Crystal, Case, Functional, Remark, Result
the reaction Hf(NH3)* → Hf* + NH3* on Hf/N-terminated HfN(100), -, RPBE//rev-vdW-DF2, this method puts whole depositions too far uphill; the program warned about an electronic state, reaction energy (each species adsorbed separately) 0.24 eV
amorphous In-Ga-Zn-O (In:Ga:Zn = 2:1:1), "In atom (neighbours O at 2.07, 2.15, 2.18, 2.19 and 2.27 Å; nearest metal In at 3.15 Å; 2.11 Å from the defect) at an O vacancy (charge +1; the missing O was bonded to 2 In and 1 Ga; nearest metals In at 2.0 Å, In at 2.1 Å, Ga at 2.8 Å, Zn at 3.7 Å and Ga at 3.8 Å)", r²SCAN, a learned potential made the glass; this form is never the stable one in HSE06, net s spin on the atom (in its PAW sphere) 0.018 electrons; net p spin on the atom (in its PAW sphere) 0.018 electrons; net d spin on the atom (in its PAW sphere) 0.006 electrons
a 2-atom Cu cluster on α-cristobalite SiO2(101) with 4.9 Cl per nm², unreacted with the surface, rev-vdW-DF2, the same calculation in r2SCAN+rVV10 missed its lab check, energy of the heaped or upright form less the flat-lying form 0.21 eV
bare Mo(110) surface, "Mo atom (bonded to 5 Cl, and to 2 Mo of the surface) of intact adsorbed MoCl5, surface coverage 0.89 nm⁻²", RPBE ΔSCF on r²SCAN+rVV10 geometries, "its lab check passed, but had no case like this; may be in another magnetic state; at best metastable, as a reacted form is lower; less sure for a transition metal in a compound", "core-level Mo 3d5/2 binding energy (from the Fermi level, calibrated to one measured line) 227.99 eV; core-level Mo 3d5/2 binding-energy shift (relative to the substrate's own line) 0.09 eV"